Simulation summary

Rb2CrNpS4 (P2/m)
functional: HSE06
computed band gap: 0.42 eV

NpK2I4Cl2 (#12)
functional: r2SCAN+U
energy above the ground-state hull: 52 meV per atom
ρ_calc: 4.06 g/cc

Fe3MnNb2 (#166)
functional: r2SCAN
principal EFG component V_zz at the Nb site: 0.50 ×10²¹ V/m²
quadrupole asymmetry parameter for niobium: 0.00
modulus of the niobium nuclear quadrupole coupling e²Qq/h: 3.83 MHz
max. NQR freq. (Nb): 0.639 MHz
principal EFG component V_zz at the Mn site: -1.86 ×10²¹ V/m²
quadrupole asymmetry parameter for manganese: 0.00

PuAg2LaO2Te2 (#99)
functional: r2SCAN
principal EFG component V_zz at the O site: 0.92 ×10²¹ V/m²
quadrupole asymmetry parameter for oxygen: 0.01
modulus of the oxygen nuclear quadrupole coupling e²Qq/h: 0.571 MHz
max. NQR freq. (O): 0.171 MHz

BaSiO3 (#2)
functional: r2SCAN
stiffness matrix element C45: 3.6 GPa
stiffness matrix element C46: -3.6 GPa
stiffness matrix element C56: -3.3 GPa

Pt4Pd4Mn (#139)
functional: r2SCAN
modulus of the palladium nuclear quadrupole coupling e²Qq/h: 25.3 MHz
max. NQR freq. (Pd): 7.07 MHz

V2O2(AsO4) (P212121)
functional: HSE06
computed band gap: 2.34 eV

PtTe (#166)
functional: r2SCAN+rVV10
CIELAB lightness L*: 80
CIELAB a*: -2
yellowness (b*): 0.00
C*: 2

Ca3MnI8 (R-3m)
functional: r2SCAN+U+rVV10
electron DOS effective mass: 0.70 m₀
conduction-band effective DOS at 300 K: 1.5e+19 per cm³
energy separation to the next conduction band of the same spin: 0.13 eV
valence-band hole effective mass: 1.6 m₀
density-of-states mass m_d* for holes: 2.3 m₀
hole effective density of states (Nv) at 300 K: 8.8e+19 per cm³

MgSiB (#160)
functional: r2SCAN
principal EFG component V_zz at the B site: 1.07 ×10²¹ V/m²
quadrupole asymmetry parameter for boron: 0.00
modulus of the boron nuclear quadrupole coupling e²Qq/h: 1.05 MHz
max. NQR freq. (B): 0.526 MHz

AgPd9Sb2 (#123)
functional: r2SCAN
average Bader volume per Pd atom: 15.8 Å^3
average Bader volume per Ag atom: 15.4 Å^3
average Bader volume per Sb atom: 16.8 Å^3

CaBiTaO5 (Pbca)
functional: r2SCAN
O 2p PDOS per atom integrated over occupied states: 5.0
VBM-referenced center of mass of the occupied O 2p partial DOS: -2.23 eV

RuZr2Sc (#44)
functional: r2SCAN
density of states at the Fermi level: 0.64 per eV per atom

K3HCl2 (#71)
functional: r2SCAN+rVV10
average electron effective mass: 1.20 m₀

Co2BaN2 (#140)
functional: r2SCAN
interband contribution to ε_2 at 3 eV: 9.0
interband contribution to ε_2 at 5 eV: 4.0

AuCu2Ca8 (#8)
functional: r2SCAN
average Bader volume per Ca atom: 22.7 Å^3
average Bader volume per Cu atom: 57.0 Å^3
average Bader volume per Au atom: 60.2 Å^3

Al14W (#136)
functional: r2SCAN
intraband plasma frequency: 4.16 eV
RMS Fermi velocity: 5.01 ×10⁵ m/s
electrical resistivity times electron MFP: 16.0 ×10⁻¹⁶ Ω m²
smallest principal plasma frequency: 3.80 eV
ω_p,max: 4.80 eV
ρ_0λ along the best axis: 12.0 ×10⁻¹⁶ Ω m²

GaNiTa4 (#124)
functional: r2SCAN
stiffness matrix element C11: 364 GPa
stiffness matrix element C12: 147 GPa
stiffness matrix element C13: 124 GPa
stiffness matrix element C33: 405 GPa
stiffness matrix element C44: 142 GPa
stiffness matrix element C66: 136 GPa

C14H28Cu2O20 (P-1)
functional: r2SCAN+rVV10
hole effective density of states (Nv) at 300 K: 4.9e+20 per cm³
VB1–VB2 splitting in the spin channel of the VBM: 0.02 eV
energy separation between the spin-up and spin-down valence-band maxima: 0.11 eV

Fe6La2SrSi6 (#139)
functional: r2SCAN
⟨q_Bader⟩(Sr): 1.36 e
⟨q_Bader⟩(La): 1.49 e
⟨q_Bader⟩(Fe): -0.02 e
⟨q_Bader⟩(Si): -0.71 e

La2SeS2 (#164)
functional: r2SCAN+rVV10
ΔH_f: -2.45 eV atom⁻¹

MgCa4Ba (#51)
functional: r2SCAN
Mg local moment: 0.12 μ_B

NbHfTe4 (#12)
functional: r2SCAN+rVV10
magnetization: 0.034 T
DOS spin polarization at E_F: 25 %

Hf4FeCoP2 (Pm)
functional: r2SCAN
principal EFG component V_zz at the Fe site: 5.82 ×10²¹ V/m²
quadrupole asymmetry parameter for iron: 0.40
principal EFG component V_zz at the Co site: -2.63 ×10²¹ V/m²
quadrupole asymmetry parameter for cobalt: 0.90
modulus of the cobalt nuclear quadrupole coupling e²Qq/h: 26.7 MHz
max. NQR freq. (Co): 5.22 MHz